Calculated properties

Crystal; Space group; System; Theory; Remark; Result; experiment
SiGe; P2_1; gallium at the silicon position (site 7 of 8), 1 in every 16 substituted; GFN1-xTB (tight binding); -; calculated gap between the highest occupied and lowest unoccupied levels 0.000 eV; -
KNiS2(001) surface; C2/c; 10.2-Å-thick slab; DFT (r2SCAN); -; work function Φ 4.99 eV; -
Ta2O5(010) surface; Pmmn; 19.5-Å-thick slab; DFT-PBEsol; -; conduction band minimum below the vacuum level 4.73 eV; Ta2O5 (phase not stated): electron affinity 3.3 eV
In3GaPAs2Sb; Pm; -; DFT-PBEsol; -; "average distance between In and its 4 nearest neighbours 2.655 angstrom; average distance between Ga and its 4 nearest neighbours 2.510 angstrom"; -
GaAl3As4; Pm; -; DFT-PBEsol; -; average volume per atom 22.9 Å³/atom; -
Si3Ge3N8; Pm; neutral vacancy on the silicon sublattice (site 1 of 3), simulation box of 28 atoms; HSE06+D3(BJ); -; "calculated largest gap near E_F 1.823 eV; calculated gap between the highest occupied and lowest unoccupied levels 1.074 eV; total magnetic moment per cell 4 μB; max. atomic spin moment m_s 0.700 μB"; -
CsRbH2; R-3m; -; hybrid DFT (HSE06); -; "calculated largest gap near E_F 3.463 eV; calculated gap between the highest occupied and lowest unoccupied levels 3.463 eV"; -
AlCu3; -; (111) thin film, around 8 angstroms thick, outermost aluminum swapped out for antimony; optB88-vdW; doubtful; average DOS within approximately ±0.2 eV of the Fermi level 0.296 states/eV per atom; -